Computed values

Compound; Space group; Case; Method; Remark; Surface energy [J/m²]
Cd3Hg2Se5; I-4m2, no. 119; (100) face, 6.5-Å-thick slab; PET-OMAD-S (machine-learned potential); -; 0.3
In2Ga; Fmmm, no. 69; (010) face, 11.9-Å-thick slab; PW91; doubtful: it includes the strain energy of another functional's geometry; 0.3